[DFT-PBEsol] cubic Fe3Zn (space group Fm-3m): mass per unit volume = 8.415 g/cm3, average nearest-neighbor distance = 2.462 Å, a = 5.686 Å, average nearest-neighbor distance at the 8-coordinate Zn site = 2.462 Å
[DFT-PBEsol] Mn4Fe2GaSn (space group Pmmm): mass per unit volume = 8.678 g/cm3, average nearest-neighbor distance = 2.524 Å, a = 3.586 Å, b-axis lattice constant = 3.780 Å, cell parameter along the c axis = 7.337 Å, average nearest-neighbor distance at the 12-coordinate Sn site = 2.648 Å